Sn₆TlZn₇K₃Sb₁₀ (space group R3c, no. 161), temperature: 300 by DFT (r2SCAN) => lattice thermal conductivity along c at 300 K by the Boltzmann equation in r2SCAN 0.31 W/(m K)
AcSeS (space group Pnma), (201) surface by DFT (r2SCAN) => ionization potential 3.9 eV
TaVIr6 (space group Fm-3m) by DFT (r2SCAN) => volume 14 Å³/atom
Ti₃Al₂MgO₁₀(100) (space group Amm2, no. 38) by DFT (r2SCAN) => surface energy 1.1 J/m2
CsO₂ (cesium superoxide) (space group Immm, no. 71) by HSE06+D3 (remark: the magnetic order is undecided) => largest atomic moment 0.31 μB, magnetisation 0.17 T, lead of parallel spins over the best other order -0.1 meV per magnetic atom
CsCl-type YSb (space group Pm-3m) by r2SCAN+rVV10 => magnetic moment 0.0 μB/atom
Sc4Ga2O9 (space group Cmc21) by PBE0 => magnetic moment 0.0 μB/atom
AlIn₇Sb₈(110) (space group F4̄3m, no. 216) by r2SCAN+rVV10 => surface energy 0.6 J/m2
Ga₂BeS₄ (space group I4̄, no. 82) by r2SCAN+rVV10 => magnetic moment 0.0 μB/atom
ZnAlAsS (space group R3m) by HISS => theoretical band gap by HISS 2.69 eV, theoretical excess of the least direct gap over the band gap by HISS 0.00 eV
PtSb₂Te₅ (space group R3̄m, no. 166) by hybrid DFT (HSE06) => theoretical band gap 0.0 eV
ZrTeSe2 (space group P21/m) by r2SCAN+rVV10 => volume 26 Å³/atom
Bi₂Al₄InSb₃ (space group R3m, no. 160) by r2SCAN+rVV10 => volume 31 Å³/atom
Rb₂Cs₂Se (space group R3̄m, no. 166) by DFT (r2SCAN) => bulk modulus 4 GPa
FeOF (space group Pmn21) by DFT (r2SCAN) => formation energy -2.1 eV/atom
In₄AgLi₃Se₄S₄ (space group R3m, no. 160) by r2SCAN+rVV10 => bulk modulus 60 GPa